Q: What does PBE give for InAl$_2$P$_3$(11$\bar{2}$0) (space group P3m1, #156) (4.0 Å film) (remark: doubtful: it includes the strain energy of another functional's geometry)?
A: The surface energy is 0.63 J/m².